Computed values

We ran r2SCAN on CeCu5Au (Pnma) and found that its enthalpy of formation is -0.23 eV atom⁻¹.